Simulation summary

r²SCAN predicts that O₅V₂ [No. 43] (remark: elastically unstable) has a density of 2.16 g/cm³. In the lab, O5V2 (orthorhombic, Pmmn) shows a density of 3.35 g/cm³.
r²SCAN gives La2PdZn3Ge4 [P-4m2] a density of 7.38 g/cm³.
r²SCAN+rVV10 gives Ge₂S₃Se [No. 8] a density of 3.32 g/cm³.
r²SCAN gives NiPdSc₄ [No. 216] a density of 4.96 g/cm³.